Simulation summary

crystal  case  functional  remark  Si 2p core-electron binding energy (CEBE) from the Fermi level, with one-line calibration to experiment [eV]
a-HfO2/a-SiO2 capacitor with TiN(001) top and bottom electrodes and an extra 1.7 O atoms per nm²  Si atom (bonded to 3 O at 1.61 to 1.66 Å and 1 Si at 2.41 Å; 1.4 Å from the defect's centre; 5.3 Å into the amorphous SiO2 from the electrode's outer plane) at an O vacancy (4.1 Å into the amorphous SiO2 from the electrode's outer plane) in a stack  LAK ΔSCF on r2SCAN geometries  atoms' shifts narrowly missed their lab check; one small model of the interface; the stack has a lower, rebuilt form; the oxide's binding energies are probably too high  103.48